BeLi2F4 [I-42m] was studied in PBEsol+D3(BJ), where its electron effective mass equals 0.74 m_e.